Computed values

silica (I4_1/amd)
functional: DFT (PBE)
remark: doubtful: it includes the strain energy of another functional's geometry
relative total energy (C2221 phase taken as zero): 231.8 meV atom⁻¹